DFT results

[r²SCAN+D3(BJ)] monoclinic ZnHg2Cd5S8 (Cm, #8), neutral V_Cd (site 3 of 5), 48-site supercell, all Δμ = 0 relative to the elemental phases (remark: doubtful: it includes the strain energy of another functional's geometry): formation energy E_f = 4.46 eV
[PET-OMat-S (machine-learned potential)] rhombohedral Co2Fe (R3m, #160), neutral V_Fe (6-fold site), Fe-rich environment, 24 atoms per supercell: formation energy E_f = 0.41 eV
[N12] Y8Ni (P-62m), neutral Y interstitial, 27-atom cell, Ni-rich (remark: doubtful: it includes the strain energy of another functional's geometry): formation energy E_f = 1.52 eV
[SOGGA11] hexagonal Co3ZrSi2 (P6/mmm, #191), neutral C_i, 36-site supercell, all Δμ = 0 relative to the elemental phases (remark: doubtful: it includes the strain energy of another functional's geometry): formation energy E_f = 1.34 eV
[GGA-PBEsol] monoclinic Sn4AgAuPd2 (P2/m, #10), neutral V_Sn (next to 2 Ag, 1 Au and 3 Pd), 32-site supercell, all Δμ = 0 relative to the elemental phases: formation energy E_f = 1.97 eV
[r²SCAN] trigonal MoW3Si2C6 (P3m1, #156), neutral V_W (site 2 of 3), 48-site supercell, all Δμ = 0 relative to the elemental phases: formation energy E_f = 2.06 eV
[SevenNet-0 (machine-learned potential)] monoclinic CrTa2S6 (C2/m, #12), neutral V_S (next to 1 Cr and 2 Ta), 36-site supercell, all Δμ = 0 relative to the elemental phases (remark: doubtful: it includes the strain energy of another functional's geometry): formation energy E_f = 1.97 eV
[PET-MAD-S 1.6 (machine-learned potential)] monoclinic ordered Ba2.5Sr2.5Mg (C2/m, #12), neutral V_Sr (12-fold site), 36-site supercell, all Δμ = 0 relative to the elemental phases: formation energy E_f = 0.86 eV
[PET-OMat-S (machine-learned potential)] orthorhombic Al2Ga5As7 (Imm2, #44), neutral V_Ga (site 1 of 3), 28-site supercell, all Δμ = 0 relative to the elemental phases: formation energy E_f = 3.08 eV
[GGA-PBEsol] tetragonal Cr3W (P4/mmm, #123), neutral B_i, W-rich environment, 32 atoms per supercell: formation energy E_f = 0.79 eV
[GGA-PBEsol] trigonal NbTaHf (P3m1, #156), neutral Nb_Ta, 27-site supercell, all Δμ = 0 relative to the elemental phases: formation energy E_f = -0.08 eV
[DFT-LDA] rhombohedral AlGa2In4P7 (R3m, #160), neutral Al_Ga (site 1 of 2), 42-site supercell, all Δμ = 0 relative to the elemental phases (remark: doubtful: it includes the strain energy of another functional's geometry): formation energy E_f = -0.47 eV
[r²SCAN+rVV10] gunningite (H2ZnSO5), neutral V_Zn, 36-site supercell, all Δμ = 0 relative to the elemental phases: formation energy E_f = 7.37 eV
[MACE-MPA-0 (machine-learned potential)] tetragonal Zn5NiPd (P4/mmm, #123), neutral Ni_Zn (14-fold site), 28-site supercell, all Δμ = 0 relative to the elemental phases (remark: doubtful: it relaxed to a cell whose proportions differ from the given one's by over 8%): formation energy E_f = -0.25 eV
[PET-OMat-S+D3(BJ) (machine-learned potential)] orthorhombic AlB2PAs2 (Imm2, #44), neutral P_As, 30-site supercell, all Δμ = 0 relative to the elemental phases: formation energy E_f = -0.53 eV
[optB88-vdW] Ta2NbIn2S6 (C2), neutral In vacancy, 33-atom cell, from the pure elements (remark: doubtful: it includes the strain energy of another functional's geometry): formation energy E_f = 0.10 eV
[GGA-PBEsol] trigonal Zr2O (P-3m1, #164), neutral O_i, O-rich environment, 27 atoms per supercell: formation energy E_f = -5.72 eV
[HSE] cubic PbLa3C (Pm-3m, #221), neutral V_Pb, 40-site supercell, all Δμ = 0 relative to the elemental phases (remark: doubtful: it includes the strain energy of another functional's geometry): formation energy E_f = 4.23 eV
[r²SCAN+D3(BJ)-ATM] monoclinic TiZrMgO5 (Cm, #8), neutral V_Zr (site 2 of 2), 48-site supercell, all Δμ = 0 relative to the elemental phases: formation energy E_f = 17.09 eV
[r²SCAN] trigonal Co2HfP2 (P-3m1, #164), neutral V_Co, 30-site supercell, all Δμ = 0 relative to the elemental phases: formation energy E_f = 1.03 eV
[AM05] K2Li2PbO4 (C2/m), neutral K vacancy, 27-atom cell, from the pure elements (remark: doubtful: it includes the strain energy of another functional's geometry): formation energy E_f = 3.60 eV
[HSE] hexagonal Ag3Au2La3 (P-62m, #189), neutral H_i, 24-site supercell, all Δμ = 0 relative to the elemental phases (remark: doubtful: it includes the strain energy of another functional's geometry): formation energy E_f = -0.43 eV
[PET-OMat-S (machine-learned potential)] Ga2Al2NP3 (P1), neutral Al vacancy (next to 2 N), 32-atom cell, from the pure elements: formation energy E_f = 3.98 eV
[HSE] monoclinic Ga6P4AsSb (Pm, #6), neutral V_P (site 4 of 4), 24-site supercell, all Δμ = 0 relative to the elemental phases (remark: doubtful: it includes the strain energy of another functional's geometry): formation energy E_f = 3.55 eV